{"formula": "La2AgAu3Sn4", "sg": "P-4m2", "case": "neutral Ag-on-Sn antisite (site 2 of 3), 30-atom cell", "xc": "DFT-HSE06", "electronic density of states near the Fermi level (within about 0.4 eV) [states/eV per atom]": 0.303}
{"formula": "monoclinic Ga4NiSc", "sg": "P2_1/m", "case": "Pb_Ga defect (2-fold site), 1 of 16 replaced", "xc": "DFT-HSE06", "electronic density of states near the Fermi level (within about 0.4 eV) [states/eV per atom]": 0.234}
{"formula": "tetragonal copper aluminate (CuAl2O4)", "sg": "I4_1/amd", "xc": "PBEsol+SOC", "electronic density of states near the Fermi level (within about 0.4 eV) [states/eV per atom]": 0.489, "maximum spin magnetic moment on a single atom [Bohr magnetons]": 0.630, "maximum absolute site-resolved orbital moment m_orb [Bohr magnetons]": 0.137}
{"formula": "SrHgSn", "sg": "Cmc21", "xc": "DFT-PBEsol", "electronic density of states near the Fermi level (within about 0.4 eV) [states/eV per atom]": 0.175}
{"formula": "cubic perovskite BaNbO3", "sg": "Pm-3m", "case": "Rb substituting for Ba, 1 in 8", "xc": "optB88-vdW", "electronic density of states near the Fermi level (within about 0.4 eV) [states/eV per atom]": 0.265}
{"formula": "orthorhombic ZnCa3", "sg": "Cmcm", "case": "Zn_i^0 defect, 24 atoms per supercell", "xc": "WC", "electronic density of states near the Fermi level (within about 0.4 eV) [states/eV per atom]": 0.969}
{"formula": "Ir2RhGa6", "sg": "P-3m1", "case": "neutral Ir vacancy, 36-atom cell", "xc": "r²SCAN+SOC", "electronic density of states near the Fermi level (within about 0.4 eV) [states/eV per atom]": 0.406}
{"formula": "tetragonal In5CoLa", "sg": "P4/mmm", "xc": "DFT-PBEsol", "electronic density of states near the Fermi level (within about 0.4 eV) [states/eV per atom]": 0.474}
{"formula": "trigonal SnSi3", "sg": "P3m1", "case": "Si_i^0 defect, 48 atoms per supercell", "xc": "HISS", "electronic density of states near the Fermi level (within about 0.4 eV) [states/eV per atom]": 0.045}
{"formula": "Ag5In2Sn", "sg": "Pmmm", "case": "Zn substituting for In, 25% Zn", "xc": "DFT (LDA)", "electronic density of states near the Fermi level (within about 0.4 eV) [states/eV per atom]": 0.318}
{"formula": "D019 Ir3W", "case": "Nb_W defect, 1 of 6 replaced", "xc": "DFT-PBEsol", "electronic density of states near the Fermi level (within about 0.4 eV) [states/eV per atom]": 0.517}
{"formula": "rhombohedral AlCo4Mn2Ge", "sg": "R-3m", "case": "Mo_Mn defect, 1 of 8 replaced", "xc": "DFT-r2SCAN", "electronic density of states near the Fermi level (within about 0.4 eV) [states/eV per atom]": 0.419, "spin polarization around the Fermi energy [%]": 51.32, "total magnetization of the cell [Bohr magnetons]": 35.11, "maximum spin magnetic moment on a single atom [Bohr magnetons]": 3.197}
{"formula": "tetragonal CoIr3La2Si4", "sg": "P-4m2", "xc": "HISS", "electronic density of states near the Fermi level (within about 0.4 eV) [states/eV per atom]": 0.249}
{"formula": "hexagonal Ta2CN", "sg": "P-6m2", "case": "B_i^0 defect, 32 atoms per supercell", "xc": "vdW-DF-C09", "electronic density of states near the Fermi level (within about 0.4 eV) [states/eV per atom]": 0.385}
{"formula": "Sr6Sn2O", "sg": "P-3m1", "xc": "DFT-r2SCAN", "remark": "doubtful: the average over energy may be far from the value at the Fermi level itself, and can even change the other way", "electronic density of states near the Fermi level (within about 0.4 eV) [states/eV per atom]": 0.211}
{"formula": "hexagonal Sc5Si3", "sg": "P6_3/mcm", "case": "Sb_Sc defect (15-fold site), 1 of 20 replaced", "xc": "r²SCAN+SOC", "electronic density of states near the Fermi level (within about 0.4 eV) [states/eV per atom]": 0.595}